low-density a-InGaZnO4 (ρ = 5.53 g/cm³), O atom (bonded to 1 In, 1 Ga and 2 Zn; 3.45 Å from the defect) at interstitial H (charge -1; as H on metal; nearest metals Zn at 1.6 Å, Zn at 2.0 Å, Zn at 2.6 Å, Ga at 3.1 Å and Ga at 3.2 Å)
functional: HSE06 on r²SCAN geometries
remark: such values missed their lab check; a learned potential made the glass; usually not the lowest form at this charge
electric quadrupole coupling constant C_Q of the O-17 nucleus: 3.96 MHz